{"formula": "antifluorite K2O", "sg": "Fm-3m", "xc": "HSE06 hybrid DFT", "calculated least direct gap [eV]": 3.58, "density [g/cm³]": 2.39, "energy above competing phases [meV/atom]": -139, "experiment": "density = 2.32 g/cm³ (CaF2 type)"}
{"formula": "ThMgNi₄", "sg": "No. 216", "xc": "r2SCAN meta-GGA", "density [g/cm³]": 9.33, "energy above competing phases [meV/atom]": -27, "cohesive energy [eV/atom]": 4.73, "states at Fermi level [per eV per atom]": 0.36}
{"formula": "YB₂C", "sg": "No. 55", "xc": "derived from the RPA on formation and cohesion (on PBEsol's orbitals)", "heat of formation per weight by the RPA [kJ/g]": 1.998}
{"formula": "La3Tl", "sg": "Pm-3m", "xc": "r2SCAN meta-GGA", "shear modulus [GPa]": 22.1, "Young's modulus [GPa]": 55}
{"formula": "double perovskite NaBa₂IO₆", "xc": "r²SCAN+rVV10", "formation energy [eV/atom]": -2.08}
{"formula": "BaGa2SiSe6", "sg": "P1", "xc": "r²SCAN+rVV10", "formation energy [eV/atom]": -1.05}
{"formula": "RhPdAg₂Cd₄", "sg": "No. 123", "xc": "r²SCAN+rVV10", "magnetic moment [μB/atom]": 0.00}
{"formula": "GdTa₃O₂N₄", "sg": "No. 38", "xc": "DFT (PBE)", "magnetic moment [μB/atom]": 0.55}
{"formula": "Ni₈MnS₈", "sg": "No. 225", "xc": "r2SCAN meta-GGA", "calculated band gap [eV]": 0.00}
{"formula": "LiClO₄", "sg": "No. 2", "xc": "r2SCAN meta-GGA", "formation energy [eV/atom]": -0.64, "experiment": "LiClO4 (Pnma): formation enthalpy = -91 kcal/mol (298 K)"}
{"formula": "orthorhombic perovskite ScCrO₃", "xc": "r2SCAN meta-GGA", "density [g/cm³]": 4.85, "energy above competing phases [meV/atom]": 22, "cohesive energy [eV/atom]": 6.34}
{"formula": "InAlTe₃", "sg": "No. 8", "xc": "r2SCAN meta-GGA", "shear modulus [GPa]": 8, "Young's modulus [GPa]": 21}
{"formula": "AgIn2AsTe2", "sg": "I-4m2", "xc": "HSE06 hybrid DFT", "calculated least direct gap [eV]": 0.52}
{"formula": "ScPt₂Si₂", "sg": "No. 129", "xc": "r2SCAN meta-GGA", "formation energy [eV/atom]": -1.02}
{"formula": "CsHgI", "sg": "No. 194", "xc": "DFT (PBE)", "formation energy [eV/atom]": -1.00}
{"formula": "BeSO₄", "sg": "No. 9", "xc": "PBE0", "calculated least direct gap [eV]": 9.65, "density [g/cm³]": 2.38, "experiment": "BeSO4 (tetragonal, I-4): density = 2.443 g/cm³ (298 K)"}
{"formula": "Hf₈B₃Te₆", "sg": "No. 166", "xc": "r²SCAN+rVV10", "volume [Å³/atom]": 21.1}
{"formula": "Sr₂CrMoO₆", "sg": "No. 12", "xc": "r²SCAN+U", "density [g/cm³]": 5.77, "energy above competing phases [meV/atom]": -8}
{"formula": "HfNi₄Au", "sg": "No. 216", "xc": "r2SCAN meta-GGA", "bulk modulus [GPa]": 211}
{"formula": "Mo₃GeSi₅", "sg": "No. 107", "xc": "r2SCAN meta-GGA", "bulk modulus [GPa]": 211}
{"formula": "NiIrZnAl", "sg": "No. 166", "xc": "r2SCAN meta-GGA", "magnetic moment [μB/atom]": 0.00}
{"formula": "MnP₂O₇", "sg": "No. 205", "xc": "r²SCAN+U", "volume [Å³/atom]": 12.2}
{"formula": "La₂NiCrO₆", "sg": "No. 194", "xc": "r²SCAN+rVV10", "calculated band gap [eV]": 0.00}
{"formula": "MnO", "sg": "No. 36", "case": "transition: Néel", "xc": "r²SCAN+U fit to orders", "Curie-Weiss temperature by the fit to orders [K]": -884, "magnon bandwidth by the fit to orders [meV]": 75, "magnon speed by the fit to orders [km/s]": 19.3, "experiment": "MnO (fcc, Fm-3m): Curie-Weiss temperature = -610 K"}